Calculated properties

SrCu₂GeS₄ (space group No. 121) was studied in r²SCAN, where its formation energy equals -0.9 eV/atom.
scheelite-type barium molybdate(VI) was studied in LAK (remark: doubtful: it includes the strain energy of another functional's geometry), where its formation energy equals -2.9 eV/atom. As measured, BaMoO4 (I41/a) has a formation enthalpy of -1548 kJ/mol.
Within HSE06, FeTlAl (space group No. 107) (remark: doubtful: it includes the strain energy of another functional's geometry) is found to have a formation energy of 0.4 eV/atom.
Within LDA, Cl₃F (space group No. 36) (remark: doubtful: it includes the strain energy of another functional's geometry) is found to have a formation energy of -0.4 eV/atom.
Within HSE06, Ru₂B₃ (space group No. 194) is found to have a formation energy of -0.4 eV/atom.
Within MACE-MPA-0 (machine-learned potential), MnRu2Zn (space group Fm-3m) (remark: not the ground state) is found to have a formation energy of 0.0 eV/atom.
Within SevenNet-0 (machine-learned potential), Pb₃CdSe₂Te₂ (space group No. 166) is found to have a formation energy of -0.5 eV/atom.
Ca2Pt2Zn (space group Immm) was studied in HSE06, where its formation energy equals -0.9 eV/atom.
Within PET-OMat-S+D3(BJ) (machine-learned potential), CSe₂ (carbon diselenide) (space group No. 136) is found to have a formation energy of 0.7 eV/atom.
Within SevenNet-l3i5 (machine-learned potential), Ag5SbO4S (space group P4/nmm) is found to have a formation energy of -0.4 eV/atom.
Within PET-MAD-S 1.6 (machine-learned potential), B₅P₃As₂ (space group No. 5) is found to have a formation energy of -0.3 eV/atom.
Within mBEEF, CuSnF6 (space group P-31c) (remark: doubtful: it includes the strain energy of another functional's geometry) is found to have a formation energy of -2.3 eV/atom.
Within SevenNet-l3i5 (machine-learned potential), Cd₅HgS₃Se₃ (space group No. 156) is found to have a formation energy of -0.5 eV/atom.
Within r²SCAN, La5PSb4 (space group I4/mmm) is found to have a formation energy of -1.6 eV/atom.
ZrMoW (space group No. 74) was studied in LAK (remark: doubtful: it includes the strain energy of another functional's geometry), where its formation energy equals -0.1 eV/atom.
Mn₃CoRuGe₃ (space group No. 182) was studied in MS-B86bl (remark: doubtful: it includes the strain energy of another functional's geometry), where its formation energy equals -0.2 eV/atom.
Within PET-MAD-S 1.6 (machine-learned potential), TiIrRhCd (space group F-43m) is found to have a formation energy of -0.5 eV/atom.
Within WC, Ag₂BiGaS₄ (space group No. 121) (remark: doubtful: it includes the strain energy of another functional's geometry) is found to have a formation energy of -0.3 eV/atom.
Cd₆Zn₄Se₂TeS₇ (space group No. 6) was studied in r²SCAN, where its formation energy equals -0.8 eV/atom.
Within r2SCAN+SOC, Pb₃Zn₂S₂Te₃ (space group No. 44) (remark: doubtful: it includes the strain energy of another functional's geometry) is found to have a formation energy of -0.4 eV/atom.
TiWV₂C₄ (space group No. 12) was studied in LDA (remark: doubtful: it includes the strain energy of another functional's geometry), where its formation energy equals -0.5 eV/atom.
Within r²SCAN, TiFeCoSi (space group P4222) (remark: doubtful: it includes the strain energy of another functional's geometry) is found to have a formation energy of -0.4 eV/atom.
MgPb₃Se₂Te₂ (space group No. 65) was studied in LDA, where its formation energy equals -0.5 eV/atom.
Within PBEsol, Cd₃BiCl₃ (space group No. 6) is found to have a formation energy of -0.6 eV/atom.
TaNb₂Co₂Al₇ (space group No. 8) was studied in PBEsol, where its formation energy equals -0.2 eV/atom.
Within HSE06, CaRh2Sn7 (space group I4/mmm) is found to have a formation energy of -0.4 eV/atom.
Within MS-B86bl, CsVCl₆ (space group No. 216) is found to have a formation energy of -1.2 eV/atom.
Within HSE06, V7Cu (space group Im-3m) is found to have a formation energy of 0.1 eV/atom.
Within r²SCAN, Hf₄TiNbN₆ (space group No. 156) is found to have a formation energy of -1.9 eV/atom.
Within PET-OMat-S (machine-learned potential), RuCu3Al6 (space group P3m1) is found to have a formation energy of -0.3 eV/atom.
K₇CuO₄ (space group No. 44) was studied in MACE-MPA-0 (machine-learned potential) (remark: doubtful: it relaxed to a cell whose proportions differ from the given one's by over 8%), where its formation energy equals -1.0 eV/atom.
Rh2CoAl3 (space group P4/mmm) was studied in HSE06 (remark: doubtful: it includes the strain energy of another functional's geometry), where its formation energy equals -1.1 eV/atom.